{"compound": "RnF3", "space_group": "P21/c", "method": "r2SCAN+D3(BJ)", "average first-shell bond length around the Rn site [Å]": 2.059}